Simulation summary

Calculations on the reaction Ir(MeCp)(cod)* → Ir(cod)* + (MeCp)* on Ir(211) precovered with 5.5 H per nm² (1.82 nm² cell, cod: 1,5-cyclooctadiene) with rev-vdW-DF2 (remark: this method missed its lab check on clean surfaces' barriers; it binds differently on the clean surface) yield an energy of the transition state less that on the clean surface, both relative to the gas of 0.99 eV.
Calculations on Ir incorporated on the Sb sublattice in stibnite Sb2S3 (space group Pnma, no. 62) (on the 4c site with 5 S neighbours at a mean 2.70 Å) with HSE (remark: this charge state isn't settled) yield a distance from the Ir atom to its nearest neighbour, S (charge -4) of 2.33 Å and a displacement of the Ir atom from the lattice site (charge -4) of 0.43 Å.